Q: What does HSE06 give for a vacancy on the Si site near the SiO2-on-4H-SiC(11-20) interface (0.7 Å from interface 1 inside the 4H-SiC, coordinated by 3 C and 1 O) (remark: one site in one model; a metastable level; this method missed its lab check)?
A: The vertical level above valence band of 4H-SiC (charge -2 to -3) is 3.49 eV, the relaxation energy after the vertical transition (charge -2 to -3) is 0.44 eV, the vertical level above valence band of 4H-SiC (charge -3 to -2) is 2.62 eV, the relaxation energy after the vertical transition (charge -3 to -2) is 0.43 eV and the mass-weighted displacement ΔQ between the charge states (-2/-3) is 1.0 amu^½ Å.